Calculated properties

HISS run on V_O–Al complex (2 Al in place of 2 Hf adjacent to the vacancy) near the HfO2/SiO2 interface (both amorphous), 1.2 angstroms inside the HfO2 (amorphous) from interface 1 (remark: one site in one model; a metastable level in HSE06; the glass itself may hold the carrier; a nearby site is lower; a lower state of another sort isn't counted; includes a wider rearrangement of the stack; the same calculation in HSE06 missed its lab check) finished: transition level above valence band of amorphous HfO2 (-1/-2) = 5.41 eV
r2SCAN+rVV10 with HSE06 band edges run on ordered GeSe0.25S0.75 [P-1], substitutional N impurity at the S site (N_S), ordered compound, not a random alloy, Wyckoff site 2i, 3 × Ge at d_avg = 2.44 Å (remark: a further charge may be stable; this method missed its lab check) finished: highest stable charge = 0.00 e, lowest stable charge = -1 e
rev-vdW-DF2 run on cyclo-C(CH)CCCHCH(O) adsorption structure on Ir(100) finished: net Bader charge on the adsorbate = -1.12 e, work function change on adsorption (one adsorbate per 1.19 nm²) = -0.59 eV, highest harmonic wavenumber of the adsorbate = 3079 cm-1
LAK with a full core hole on r2SCAN geometries run on a-In–Ga–Zn–O with cation ratio In:Ga:Zn = 3:1:2, O atom (of a hydroxyl; neighbours In at 2.25 Å (which has 5 O), In at 2.27 Å (5 O), In at 2.51 Å (7 O); H at 0.979 Å; 0.98 Å from the defect) at interstitial H (charge +1; as a hydroxyl; nearest metals Zn at 2.5 Å, In at 2.5 Å, In at 2.8 Å, In at 2.9 Å and Ga at 2.9 Å), broadening of 1 eV, energy axis shifted so the ZnO peak matches experiment (remark: not checked against measurements; a learned potential made the glass) finished: peak cross-section of the O K-edge absorption (1st of 2 peaks) = 1.12 Mb, peak cross-section of the O K-edge absorption (2nd of 2 peaks) = 1.00 Mb
r2SCAN+rVV10 run on bare InAs(110), surface In atom (bonded to 3 As, and to C of the adsorbate; 0.1 Å below the adsorbate-free surface's top heavy atom) beside the adsorbed product of the step ZnEt2 → ZnEt* + Et*, coverage 0.64 per nm² (remark: the product may have lower forms) finished: shortest bond length In-As = 2.64 Å, longest bond length In-As = 2.80 Å, bond length In-C (to the adsorbate) = 2.19 Å
r²SCAN run on a-In–Ga–Zn–O with cation ratio In:Ga:Zn = 1:2:1, Ga atom (neighbours O at 1.84, 1.89, 1.94, 2.04 and 2.04 Å; nearest metal Zn at 2.83 Å; 4.02 Å from the defect) at an O vacancy with one H 2.0 Å away (charge 0; as H on metal; the missing O was bonded to 2 Ga and 1 Zn; the metals nearest to the vacant site are Ga at 1.6 Å, Zn at 2.1 Å, Ga at 2.3 Å, Ga at 3.1 Å and Zn at 3.1 Å) (remark: a learned potential made the glass; this form is never the stable one in HSE06) finished: net s spin on the atom (in its PAW sphere) = 0.001 electrons, net p spin on the atom (in its PAW sphere) = 0.002 electrons, net d spin on the atom (in its PAW sphere) = 0.001 electrons
RPBE molecular dynamics run on pristine amorphous InGaZnO4 surface, one impact of a neutral 35 eV Ar atom, impact along the surface normal, aimed at 0.1 Å from the centre of the broadest gap between the top-lying atoms, b = 1.13 Å relative to O 1.8 Å below the top and b = 1.83 Å relative to Zn 2.4 Å below the top, slab at 0 K (remark: not checked against measurements; one trajectory, not a mean; a learned potential made the glass) finished: greatest depth of the Ar (below the host's highest atom, negative above it) = 6.75 Å, greatest recoil energy of any of the slab's atoms = 6.30 eV
r²SCAN run on TaN [P-62m], C trapped at a vacancy of N, C next to 5 Ta (remark: not checked against measurements; the lowest interstitial has a host atom off its site, which may take a high barrier to reach; in the undisturbed crystal it would dissolve less, bind to vacancies much more strongly and perhaps move faster) finished: binding energy of interstitial C to the vacancy (positive if they attract, without zero-point energy) = 4.44 eV, binding energy of interstitial C to the vacancy (positive if they attract, with zero-point energy) = 4.44 eV